Simulation summary

DFT-r2SCAN gives a (0 1 0)-oriented orthorhombic CuGeAsSe surface (Pmn21, #31) a γ_surf of 0.5 J/m^2.
DFT-r2SCAN gives a (0001)-oriented hexagonal Al3BC surface (P63cm, #185) (remark: may be polar) a γ_surf of 1.8 J/m^2.
DFT-r2SCAN gives a (1 1 0)-oriented monoclinic Zn16PbSi16Sb31 surface (C2, #5) a γ_surf of 0.7 J/m^2.
DFT-r2SCAN predicts that a (2 1 1)-oriented L12 NbIr3 surface has a γ_surf of 3.3 J/m^2.
DFT-r2SCAN predicts that a (2 -1 1)-oriented triclinic MoIn3Al8Sb12 surface (P1, #1) has a γ_surf of 0.7 J/m^2.
DFT-r2SCAN predicts that a (1 0 -1)-oriented monoclinic BeGeAsP surface (Cc, #9) (remark: may be polar) has a γ_surf of 1.1 J/m^2.
DFT-r2SCAN gives a (0 0 1)-oriented tetragonal K4OI2 surface (I4/mmm, #139) a γ_surf of 0.1 J/m^2.
DFT-r2SCAN gives a (0001)-oriented hexagonal MoSn2 surface (P6222, #180) a γ_surf of 1.2 J/m^2.
DFT-r2SCAN gives a (0 1 0)-oriented orthorhombic Ti2Zn5Ge surface (Pbam, #55) a γ_surf of 1.8 J/m^2.
r2SCAN+U predicts that the (1 1 2) surface plane of orthorhombic ScVO4 (scandium vanadate) (Cmcm, #63) has a γ_surf of 0.7 J/m^2.
r2SCAN+rVV10 gives a (1 0 0)-oriented cubic ordered Cd0.25Zn0.75Te surface (P-43m, #215) a γ_surf of 0.5 J/m^2.
DFT-r2SCAN gives the (20-21) surface of Sc3Pd2Hg3 (P-62m) a γ_surf of 1.2 J/m^2.